Simulation summary

Q: What does hybrid DFT (HSE06) give for Sc on Al's site next to Zr on Al's site in wurtzite AlN [P63mc] (charge 0, spin 1/2, about C1 symmetry, nucleus: N with 2 Al at 1.83 to 1.84 Å, 1 Zr at 2.04 Å and 1 Sc at 2.06 Å, 2.04 Å from the atom with the most spin)?
A: The ¹⁴N principal hyperfine coupling constant (smallest in magnitude) is 2.79 MHz, the ¹⁴N principal hyperfine coupling constant (middle by magnitude) is -2.83 MHz, the largest-magnitude principal component of the nitrogen-14 hyperfine interaction is -3.32 MHz and the core contribution to A_iso(¹⁴N) is -0.64 MHz.

Q: What does hybrid DFT (HSE06) give for a B-for-Ga substitution paired with a Fe-for-Ga substitution in wurtzite GaN (charge +1, spin 3, about C1 symmetry, nucleus: N with 3 Ga at 1.93 Å, 3.83 Å from the atom with the most spin) (remark: a state with opposed spins is lower; not HSE06's ground state)?
A: The ¹⁴N principal hyperfine coupling constant (smallest in magnitude) is -0.94 MHz, the ¹⁴N principal hyperfine coupling constant (middle by magnitude) is -1.10 MHz, the largest-magnitude principal component of the nitrogen-14 hyperfine interaction is 17.8 MHz and the core contribution to A_iso(¹⁴N) is -6.38 MHz.

Q: What does hybrid DFT (HSE06) give for a B-on-N antisite in c-BN (charge +1, spin 1/2, about Cs symmetry, nucleus: N with 4 B at 1.52 to 1.58 Å, 2.64 Å from the atom with the most spin, mean of 2 alike) (remark: the ground state is unsure)?
A: The ¹⁴N principal hyperfine coupling constant (smallest in magnitude) is 1.30 MHz, the ¹⁴N principal hyperfine coupling constant (middle by magnitude) is 1.33 MHz, the largest-magnitude principal component of the nitrogen-14 hyperfine interaction is 9.04 MHz and the core contribution to A_iso(¹⁴N) is -2.13 MHz.